Computed values

AgCl6Nb (C2)
functional: r2SCAN, static, by perturbation theory
powder-averaged static SHG coefficient: 34.64 pm/V
largest zero-frequency second-harmonic coefficient d for co-polarized fields: 58.72 pm/V